TiN(111), with a full layer of O in the places of the next N, after adsorbing 3.2 Cl per nm², 0.93 nm² cell | r²SCAN+rVV10 (remark: a rebuilt layer, which a real surface needn't reach; from a provisional projection) | average Cl–Ti ICOHP of added Cl bonded to 1 Ti -5.12 eV | mean ICOBI per Cl–Ti bond, added Cl with 1 Ti neighbors 1.05